[RPA@r2SCAN] AlFeKH6 (space group P312): energy of formation = -0.19 eV/atom
[LDA] AlGa5B2N8 (space group P3m1), P = 6 GPa: calculated band gap = 2.94 eV
[MACE-MPA-0 (machine-learned potential)] ScBi2Sb (space group Cmc21) (remark: doubtful: it relaxed to a cell whose proportions differ from the given one's by over 8%): volume = 27.7 Å³/atom
[LDA+U] rock-salt ZnO (space group Fm-3m), +1.5% uniaxial strain along [001]: energy relative to the unstrained cell = 0.957 meV/atom, uniaxial stress, positive in tension = 2.554 GPa
[r2SCAN] Ca3V2O8 (space group C2/m): shortest distance from V to its first shell of neighbours = 1.684 Å, longest distance from V to its first shell of neighbours = 1.731 Å
[r2SCAN] Cu2Ga4S6IBr (space group P1) (remark: doubtful): hole mass (harmonic mean over directions) = 1.182 m_e
[HSE06] Pt2Zr2S7Se (space group Cm), P = 4 GPa: calculated band gap = 1.15 eV
[PBEsol+DMFT] TiAu6Ag (space group C2/m): largest lasting moment of a d shell in the paramagnet = 0.337 μB, largest instantaneous moment of a d shell = 1.685 μB, mass enhancement of the quasiparticles = 1.187